Simulation summary

When perfect-lattice bcc W (uniaxial tensile strain perpendicular to (112) at 0 K, no Poisson contraction or shear, minimal cell precluding slip, positive in tension) is calculated with r²SCAN, the tensile stress at 18% strain is 46.2 GPa, the tensile stress at 21% strain is 48.4 GPa, the tensile stress at 24% strain is 49.9 GPa, the tensile stress at 27% strain is 50.9 GPa, the tensile stress at 30% strain is 51.4 GPa and the tensile stress at 33% strain is 51.6 GPa.
When substitutional Zn at the Σ5(310)[001] symmetric tilt grain boundary in fcc Cu (one Zn per 0.20 nm² of grain boundary, 0 K tensile test along the boundary normal without Poisson contraction, 40-site bicrystal, smallest width 3.6 Å, boundary separation 12 Å, strain referenced to the pristine bicrystal length, tensile positive) is calculated with GGA-PBEsol, the tensile stress at 0% strain is -0.6 GPa, the tensile stress at 3% strain is 4.8 GPa, the tensile stress at 6% strain is 9.2 GPa, the tensile stress at 9% strain is 12.9 GPa, the tensile stress at 12% strain is 15.9 GPa and the tensile stress at 15% strain is 17.6 GPa.